Calculated properties

- LiFeCr4S8 [F-43m], start: HSE06: spin-polarised G0W0@HSE06 HSE06+G0W0 offset of the lowest empty d level above the conduction band minimum 0.00 eV
- rhombohedral Li3Cu3Ni2O8 [No. 166], start: HSE06: spin-polarised G0W0@HSE06 HSE06+G0W0 offset of the lowest empty d level above the conduction band minimum 0.00 eV
- cubic Cu2MgO4 [No. 227], start: HSE06: spin-polarised G0W0@HSE06 HSE06+G0W0 offset of the lowest empty d level above the conduction band minimum 0.00 eV
- orthorhombic FeTi5O12 [No. 22], start: HSE06: spin-polarised G0W0@HSE06 HSE06+G0W0 offset of the lowest empty d level above the conduction band minimum 0.00 eV
- orthorhombic Cu2CoO2 [No. 66], start: HSE06: spin-polarised G0W0@HSE06 HSE06+G0W0 offset of the lowest empty d level above the conduction band minimum 0.00 eV
- tetragonal CuZnMnGaO4 [No. 82], start: HSE06: spin-polarised G0W0@HSE06 HSE06+G0W0 offset of the lowest empty d level above the conduction band minimum 4.09 eV
- monoclinic Cu2ScO4 [No. 15]: spin-polarised G0W0@HSE06 HSE06+G0W0 offset of the lowest empty d level above the conduction band minimum 0.00 eV
- MgHgNi2O4 [P-3m1], start: HSE06: spin-polarised G0W0@HSE06 HSE06+G0W0 offset of the lowest empty d level above the conduction band minimum 3.62 eV
- trirutile Ta2VO6, start: HSE06: spin-polarised G0W0@HSE06 HSE06+G0W0 offset of the lowest empty d level above the conduction band minimum 0.00 eV